With r2SCAN, we obtain for the hydrogen-copper pair (H_i–Cu_Ga) in zinc-blende gallium monoarsenide (charge state -1, C_3v symmetry) a H–As bond length at the defect (64-site supercell, single k-point) of 1.539 Å and a total spin magnetic moment of 0 Bohr magnetons.
Calculations on the hydrogen-vacancy pair (H_i–Vac_B) in cubic boron monoarsenide (#216) (defect charge -2, pseudo-C_3v configuration) with PBEsol at r²SCAN's lattice (remark: the structure may be metastable in r2SCAN; may depend on the cell's size and k-points) yield a H-As bond distance at the defect site of 1.548 Å.